Computed values

Task: estimate the DFT-HSE06 result for a neutral Mn-on-Te antisite defect (7-fold site) in MnK6Te4 [P6_3mc] (44-atom cell, from the pure elements) (remark: doubtful: it includes the strain energy of another functional's geometry).
Answer: formation energy 6.12 eV

Task: estimate the DFT-HSE06 result for a neutral In-on-Ir antisite defect in InIrO4 [P2_1/c] (24-atom cell, from the pure elements) (remark: doubtful: it includes the strain energy of another functional's geometry).
Answer: formation energy 0.08 eV

Q: What does DFT-r2SCAN give for a neutral Sc vacancy (next to 8 Au) in Sc4PtAu3 [Pmmm] (32-atom cell, from the pure elements)?
A: The formation energy is 1.82 eV.

Task: estimate the DFT (LDA) result for a neutral Te vacancy defect (site 4 of 4) in In5ZnTe8 [C2] (28-atom cell, from the pure elements) (remark: doubtful: it includes the strain energy of another functional's geometry).
Answer: formation energy 1.11 eV